DFT-r2SCAN run on Ti3GeO8 (space group #21) finished: depth of the self-trapped hole's level = 1.57 eV, hole self-trapping energy = 0.54 eV, depth of the level of a hole self-trapped on O = 1.57 eV